With PET-OMat-S (machine-learned potential), we obtain for KCu$_{4}$As$_{3}$ (P4/mmm) a bulk modulus of 41 GPa.

With GAM, we obtain for BaSrCrNbO6 (F-43m) (spins alternating (001) planes) a largest spin moment on one atom of 2.883 μB and an energy relative to the ferromagnetic start of -25.03 meV per Cr atom.

Calculations on TiIrGe (P-62m) with LAK (remark: doubtful: it includes the strain energy of another functional's geometry) yield an energy relative to the Pnma structure of 13.37 meV/atom.

Calculations on KAlSe$_{2}$ (I4/mcm) (biaxially strained by -2.4% in the (001) plane) with revTPSS yield a hole mass (harmonic mean over directions) of 0.774 m_e, a median energy of the optical transitions of 6.137 eV, an energy relative to the unstrained cell of 5.469 meV/atom and a mean in-plane stress, positive in tension of -1.458 GPa.

Calculations on SnMo$_{3}$Se$_{6}$Te$_{2}$ (P3m1) (at p = 4.5 GPa) with LAK yield a density of states within about 0.4 eV of the Fermi level of 0.537 states/eV per atom.

With PBEsol, we obtain for Fe$_{3}$Co$_{4}$Pd (Pm) (biaxially strained by +1.5% in the (001) plane) a density of states within about 0.2 eV of the Fermi level of 0.898 states/eV per atom, a spin polarisation near the Fermi level of -65.62 %, a largest spin moment on one atom of 2.655 μB, an energy relative to the unstrained cell of 2.419 meV/atom and a mean in-plane stress, positive in tension of 2.216 GPa.

With PBEsol, we obtain for KAgZn$_{2}$F$_{6}$ (P4/mmm) a computed smallest direct gap of 2.686 eV.

Calculations on ordered Zr$_{0.5}$Ti$_{0.5}$C (P-3m1) with LDA yield a density of states within about 0.4 eV of the Fermi level of 0.172 states/eV per atom.

Calculations on TiZr$_{2}$C$_{2}$ (Immm) (biaxially strained by +2% in the (001) plane) with HSE06 yield a volume of 14.7 Å³ per atom.

With r²SCAN, we obtain for Ni$_{12}$AlP$_{3}$ (P4/mmm) a lattice constant a of 3.473 Å, a lattice constant c of 13.89 Å, a density of 8.172 g/cm³, a mean distance to the nearest neighbour of 2.406 Å, a shortest distance from Ni to its first shell of neighbours of 2.362 Å and a longest distance from Ni to its first shell of neighbours of 2.521 Å.

Calculations on Ta$_{3}$GaC$_{2}$ (P6$_{3}$/mmc) with SCAN yield a density of states within about 0.4 eV of the Fermi level of 0.207 states/eV per atom.

With LDA, we obtain for K2TeI6 (R-3) (remark: doubtful) a hole mass (harmonic mean over directions) of 1.184 m_e.